{"formula": "RuPdAl2", "sg": "Pmma", "case": "(001) surface, sites: 2", "xc": "RPA, on RPBE's structures", "ΔE_H* (RPA) [eV]": -0.28, "CO adsorption energy (RPA) [eV]": -0.77, "E_ads(H) − E_ads(CO) (RPA) [eV]": 0.50}
{"formula": "ZnCN2", "sg": "P42/mmc", "xc": "r2SCAN", "density [g cm⁻³]": 3.39, "E_coh [eV per atom]": 4.76}